Formula, Symmetry, Case, Theory, Remark, Ionization potential [eV]
Cu₂ZnSiS₃Se, #8, "(0 1 0) facet, 3.7 Å thin film", GGA-PBEsol, -, 5.65
Sn₂S₃Se, #8, "freestanding sheet, 2 monolayers", HSE06@PBE, doubtful, 6.98
NaHClBr, #8, "(0 1 0) facet, 8.8 Å thin film", HSE, -, 7.48
CrSbS3, Pnma, "(001) surface, 6.3 Å film", mBEEF, -, 5.55
geikielite (MgTiO₃), -, "(101̄1) facet, 16.7 Å thin film", HISS, -, 7.94
InSb₂S₄F, -, "germanium at the antimony position (Ge_Sb) (5-fold site) in a sheet, on 1 of 8 sublattice sites", LDA, doubtful, 5.44
ZrTeS₄, -, "neutral tellurium-on-zirconium antisite defect (Te_Zr) in a sheet, 36-site supercell", TM, -, 6.10
LaAgAsF, -, "(100)-oriented slab, ca. 8 Å thick, in the ordered crystal's own setting", HISS, -, 3.98
hexagonal K₃Bi, #194, "(0001) facet, 16.3 Å thin film", GGA-PBEsol, -, 2.42
SrHN, Pnma, "(010) surface, 5.8 Å film", HSE, -, 3.16
AcScTeO6, P312, "(11-20) surface, 10.7 Å film", HSE, -, 7.60
LaPdP, #194, "(112̄0) facet, 8.5 Å thin film", r²SCAN, -, 3.26
Hg₂Zn₃S₄Se, #119, "(1 0 0) facet, 7.9 Å thin film", vdW-DF3-opt1, -, 5.78
Ga2Te5, Cmc21, "sheet, 2 layers", rVV10, doubtful, 4.96
Rb₃BAs₂, #15, "(1 1 0) facet, 19.5 Å thin film", PBEsol+D3, -, 2.34
Hg₂Zn₂S₃Te, #156, "(112̄0) facet, 4.0 Å thin film", r²SCAN, -, 5.92
SrWO₄, #36, "(1 1 0) facet, 3.7 Å thin film", GGA-PBEsol, -, 6.49
CsSrSbBr₆, #149, "(112̄0) facet, 3.8 Å thin film", vdW-DF2, "doubtful: the cells may differ in a second way, such as a distortion that only some of them made, so their differences needn't come from the stated change", 6.55
Cd4ZnTe5, I-4, "(100) surface, 10.1 Å film", HSE, -, 5.60
Ti₂TeSe₆, #12, "freestanding sheet, 2 monolayers", rVV10, -, 5.52
SrBiF₅, #15, "(1 1 0) facet, 8.4 Å thin film", WC, -, 7.13
BaSrZn₂SiSn, #156, "(112̄0) facet, 4.4 Å thin film", vdW-DF2, -, 2.67
HgAlSCl, #156, "(112̄0) facet, 9.1 Å thin film", HISS+SOC, -, 5.81
Ag2Se, Pnma, "(100) surface, 10.5 Å film", HISS, "doubtful: the cells may differ in a second way, such as a distortion that only some of them made, so their differences needn't come from the stated change", 6.16